## c-silicon, monovacancy neighboring an interstitial H atom, charge -1, spin 1, about C3v symmetry, nucleus: Si with 4 Si at 2.36 Å, 3.95 Å from the atom with the most spin, mean of 3 alike
DD-PBE0 on HSE06 geometries results
remark: the ground state is unsure
∫(ρ↑ − ρ↓) dV over the atom's Voronoi cell: 0.024 electrons